Computed values

| compound | system | theory | remark | shortest bond length Ru-Al [Å] | longest bond length Ru-Al [Å] | shortest bond length Ru-Ru [Å] | longest bond length Ru-Ru [Å] | bond length Ru-Cl (to the adsorbate) [Å] |
|---|---|---|---|---|---|---|---|---|
| bare RuAl(110) | surface Ru atom (bonded to 6 Al and 4 Ru, and to Cl of the adsorbate; level with the adsorbate-free surface's top heavy atom; one of 2 alike) beside reacted MoCl5 (split into Cl4Mo (on Al and Ru) and Cl (on Al and Ru)), coverage 1.00 per nm² | r²SCAN+rVV10 | other products may be lower | 2.51 | 2.70 | 2.97 | 3.02 | 2.48 |